First-principles data

Compound & Symmetry & Case & Method & Remark & Result \\
\hline
regular Si–Si pair bond in the near-interface region of Si4O5N2 on Si(001) & - & 1.0 Å into the Si from interface 1, total charge 0, reaction: among the atoms of Si-Si + HCl, a step that breaks Si-Si and Cl-H and forms Si-H, Si-Cl and Si-H & r2SCAN+rVV10 & one path at one site in one model; a more direct path may be much lower; not checked against measurements & energy of the transition state relative to the neutral site alone and HCl in the gas 0.56 eV \\
amorphous ZrO2/amorphous Al2O3 heterostructure & - & O atom (bonded to 1 Al at 1.88 Å and 2 Zr at 2.05 to 2.14 Å; 2.8 Å from the defect's centre; 1.7 Å into the amorphous ZrO2 from the interface) at an O vacancy (charge +2; 3.1 Å into the amorphous ZrO2 from the interface) in a stack & PBEsol ΔSCF on HSE06 geometries & atoms' shifts narrowly missed their lab check; one small model of the interface; includes a wider rearrangement of the stack & core-level O 1s binding-energy shift (relative to the same atom without the defect) 0.71 eV; initial-state part of the O 1s shift (relative to the same atom without the defect) 0.73 eV; final-state (screening) part of the O 1s shift (relative to the same atom without the defect) -0.02 eV \\
Cu(111) surface, no adsorbates or surface termination groups & - & reaction Ti(NMe2)4 → Ti(NMe2)3* + NMe2* (dissociative adsorption), periodic surface cell, 0.88 nm² & rev-vdW-DF2//r2SCAN+rVV10 & not checked against measurements & adsorption energy before reaction (negative if bound) -0.97 eV; reaction energy (from the separated reactants to the product) -0.57 eV; reaction energy (from the separated reactants to the product, at the best site found) -0.80 eV \\
ligand-exchange pathway from CuI + SiH2Cl2 to CuCl + SiH2ClI in the gas phase & - & - & transition-state theory with Eckart tunneling on PW6B95-D3(BJ)//ωB97X-D3(BJ) & not checked against measurements & log10 of the rate constant in cm³ molecule⁻¹ s⁻¹ (100 °C, high-pressure limit) -17.7; log10 of the rate constant in cm³ molecule⁻¹ s⁻¹ (200 °C, high-pressure limit) -16.0; log10 of the rate constant in cm³ molecule⁻¹ s⁻¹ (300 °C, high-pressure limit) -15.3; log10 of the rate constant in cm³ molecule⁻¹ s⁻¹ (400 °C, high-pressure limit) -15.0 \\
α-quartz O2Si & - & missing O atom next to H in an interstitial position, charge -1, atom: O with 2 Si at 1.59 to 1.77 Å, 2.4 Å from the defect & PBEsol ΔSCF on r2SCAN geometries & such values missed their lab check & core-level O 1s binding-energy shift (relative to the perfect crystal) -2.38 eV \\
thermal ALD of Ni2Si on Ni-terminated δ-Ni2Si(100) (axes b < a < c) from Ni(iPr-dad)2, then SiH4 & - & doses: 10 Pa for 2 s then 100 Pa for 10 s, with 5 s purges, iPr-dad: 1,4-diisopropyl-1,4-diazabutadiene & a mean-field microkinetic model on optB88-vdW//rev-vdW-DF2 (worse than guessing on published processes) & this model missed its lab check; growth from the precursor alone may be false; the model has no sink for the precursor's carbon, so any that stays limits growth; saturation is unsure, as dense layers rebuild the surface; unlimited, CVD-like growth from an endless supply of gas, off the film's composition, with solid C favoured; the amount may depend on the film's assumed reach & net Ni growth per cycle (300 °C) 44 atoms/nm²; net Si growth per cycle (300 °C) 87 atoms/nm² \\
F adsorbed on Si-terminated Mo3Si(110) & - & 1.5 fluorine atoms per square nanometre, energetically most favourable site & rev-vdW-DF2 & - & largest displacement of a host atom 0.17 Å; strain energy of the host lattice 0.12 eV \\
MgO & Fm-3m & Pt on Mg's site, in its lowest form at each charge & HSE06 & the supercell may bias an open shell's anisotropy; not checked against measurements & slope of the formation energy with tensile biaxial strain in the (001) plane (charge 0) -104 meV/%; slope of the formation energy with tensile strain under uniaxial stress along [110] (charge 0) -50 meV/% \\
amorphous HfO2 with 6.7 OH per nm² & - & reaction O-[C3H9Si]* + Hf(NMe2)4 → O-Hf(NMe2)3* + [C3H9Si]NMe2 (Hf(NMe2)4 = tetrakis(dimethylamido)hafnium) at a full inhibitor layer of (diethylamino)trimethylsilane (bound by SiMe3(NEt2) + H* → SiC3H9* + C4H11N; 2.5 per nm²), less one molecule per cell,, 1.19 nm² cell & optB88-vdW//r2SCAN+rVV10 & not checked against measurements; one patch of a glass that a learned potential made; other bonds change too & reaction energy (from the separated reactants to the adsorbed products) -1.55 eV; reaction energy (from the separated reactants to the separated products) -0.52 eV \\
3C-SiC & F-43m & Ti on Si's site, neutral, 1e20 defects/cm³ & PBEsol (partly with r2SCAN force constants) + T-matrix and Boltzmann transport & the same calculation in r2SCAN missed its lab check; may not be converged in the phonon mesh; from a small supercell, whose images affect the defect strongly & lattice thermal conductivity at 200 K 398 W/(m K); lattice thermal conductivity at 400 K 195 W/(m K); lattice thermal conductivity at 600 K 134 W/(m K) \\
gas-phase dissociative ionization e⁻ + Mo(EtCp)(CO)(NO) → Mo(CO)(NO)⁺ + EtCp + 2 e⁻ & - & - & ωB97M-V//ωB97X-D3(BJ) & not checked against measurements; the double hybrid and the other functionals disagree; spin-contaminated & thermochemical threshold energy at 0 K 11.49 eV \\
the gas-phase dissociative electron attachment e⁻ + AlCl(NMe2) → AlCl + NMe2⁻ & - & - & B2GP-PLYP-D3(BJ)//ωB97X-D3(BJ) & not checked against measurements & thermochemical threshold energy at 0 K 1.50 eV \\
thermal atomic layer deposition of CoSi from Co2(CO)8, followed by SiHCl3 and then H2, on the mixed Co/Si-terminated CoSi(100) surface & - & doses: 10 Pa for 2 s then 100 Pa for 10 s then 100 Pa for 10 s, with 5 s purges & a mean-field microkinetic model on rev-vdW-DF2 (worse than guessing on published processes) & this model missed its lab check; growth from the precursor alone may be false; the model has no sink for the precursor's carbon, so any that stays limits growth; unlimited, CVD-like growth from an endless supply of gas, off the film's composition, with solid C favoured & net Co growth per cycle (300 °C) 4300 atoms/nm²; net Si growth per cycle (300 °C) 3.1 atoms/nm²; net Co growth per cycle (400 °C) 160000 atoms/nm²; net Si growth per cycle (400 °C) 1.3 atoms/nm² \\
electron-impact cracking of RuOBr3 gas to RuBr3⁺ + O + 2e⁻ & - & - & r2SCAN-D4//ωB97X-D3(BJ) & not checked against measurements; a ground state's spin is unsure & thermochemical threshold energy at 0 K 13.44 eV \\
gas-phase ion-pair formation e⁻ + PH(tBu) → P(tBu)⁺ (rearranged) + H⁻ + e⁻ & - & - & B2GP-PLYP-D3(BJ)//ωB97X-D3(BJ) & not checked against measurements & thermochemical threshold energy at 0 K 9.82 eV \\
isolated neutral He–Ar atom pair & - & lowest electronic state found, unrestricted calculation & scalar-relativistic r2SCAN & - & expectation value of S² (1.2 Å apart) 0.00; expectation value of S² (1.3 Å apart) 0.00; expectation value of S² (1.4 Å apart) 0.00; expectation value of S² (1.5 Å apart) 0.00; expectation value of S² (1.6 Å apart) 0.00; expectation value of S² (1.8 Å apart) 0.00 \\
clean amorphous InGaZnO4 surface & - & surface Zn atom (bonded to 3 O, and to N of the adsorbate; 1.6 Å below the adsorbate-free surface's top heavy atom) beside reacted SiH3(NMe2) (split into C2H8NSi (on O and Zn) and H (on Ga)), at a coverage of 0.86/nm² & r2SCAN ΔSCF on r2SCAN+rVV10 geometries & its lab check passed, but had no case like this; one small patch, and a learned potential made the glass; other products may be lower & core-level Zn 2p3/2 binding-energy shift (relative to the substrate's own line) 0.12 eV; initial-state part of the Zn 2p3/2 shift (relative to the substrate's own line) 0.07 eV; final-state (screening) part of the Zn 2p3/2 shift (relative to the substrate's own line) 0.05 eV \\
N3Nb4 & I4/mmm & interstitial Al (Al(i)) diffusion & RPBE on r2SCAN geometries & not checked against measurements & migration barrier (within the (001) plane) 2.76 eV; upper bound on the migration barrier (in all three dimensions) 3.95 eV; solution energy at the highest saddle (against bulk Al) 7.51 eV \\
amorphous InGaO_x (In/Ga = 3/1) & - & O atom (bonded to 3 In; 2.54 Å from the defect) at an O vacancy holding one H (charge -1; as H on metal; the missing O was bonded to 4 In; nearest metals Ga at 1.6 Å, In at 2.2 Å, In at 2.3 Å, In at 2.6 Å and In at 3.7 Å) & r2SCAN & such values missed their lab check; a learned potential made the glass; it may ionize in a larger cell; metals trap two of the electrons, and in HSE06 such forms are almost never as stable as charge +1 & quadrupole coupling C_Q of ¹⁷O 4.87 MHz; field-gradient asymmetry η 0.27 \\
gaseous CuCp(N2) & - & name: (cyclopentadienyl)(dinitrogen)copper & ωB97X-D3(BJ) & - & Cu-C distance (center to ligand) 2.197 Å; Cu-N distance (center to ligand) 1.845 Å; Cp-Cu-N angle 180 degrees \\
H atom transfer from adsorbed SiHCl2 to the Si-terminated NiSi2(111) surface, leaving SiCl2* & - & - & RPBE//rev-vdW-DF2 & - & activation barrier from the adsorbed reactant 0.92 eV \\
H interstitial in amorphous In-Ga-Zn-O (In:Ga:Zn = 2:2:1) & - & model 4 (168 atoms/cell), Fermi level at EC, reservoir ½H2 & HISS & a learned potential made the glass; the activation energy is too high, to judge by measurements & lowest formation energy plus long-range migration barrier (charge +1) 0.93 eV \\
Si0.5Ge0.5(100)-(2×1):F (one F per dimer atom) & - & etch step (*Ge)(*Si)SiF2 + HF(g) → (*Ge)SiF3 + *SiH (HF breaking the Si-Si back bond; once the site has reacted with 1 F2), at the Si that starts bonded to F at 1.59, F at 1.59, Si at 2.34 and Ge at 2.38 Å, whose 2.34 Å bond breaks, 1.22 nm² cell & HSE06-D3(BJ)//r2SCAN+rVV10 with a CCSD(T) cluster correction & not checked against measurements; one random arrangement of the alloy & adsorption energy before reaction (negative if bound) -0.37 eV; reaction energy (from the separated reactants to the product) -1.25 eV \\
amorphous InGaO_x (In/Ga = 1/1) & - & Ga atom (bonded to 4 O; 3.34 Å from the defect) at interstitial H (charge -1; as a hydroxyl; nearest metals In at 2.6 Å, In at 2.7 Å, Ga at 2.8 Å, In at 2.8 Å and In at 3.0 Å) & r2SCAN & such values missed their lab check; a learned potential made the glass; the structure isn't a minimum in HSE06; metals trap two of the electrons, and in HSE06 such forms are almost never as stable as charge +1; includes a lasting rearrangement of the glass; the sign means little, as η is near 1 & quadrupole coupling C_Q of ⁷¹Ga -15.5 MHz; field-gradient asymmetry η 0.93 \\